Calculated properties

When a neutral Se interstitial in TaW3SSe7 (Pm) (24-atom cell, from the pure elements) is calculated with rVV10 (remark: doubtful: the cells may differ in a second way, such as a distortion that only some of them made, so their differences needn't come from the stated change), the E_f is 2.97 eV. We ran vdW-DF-cx on SnInNi₂Co₂Sb₂ (Pmm2, #25) and found that its average DOS within approximately ±0.4 eV of the Fermi level is 0.808 states/eV per atom. We ran DFT (PBEsol) on a neutral interstitial oxygen atom (Oᵢ) in NpGe₃ (P4/mmm, #123) (periodic cell with 32 atoms) and found that its maximum host-atom displacement is 0.362 Å. When a neutral P vacancy in SrNi6P2 (P4/mmm) (36-atom cell, from the pure elements) is calculated with DFT (PBEsol), the E_f is 2.80 eV.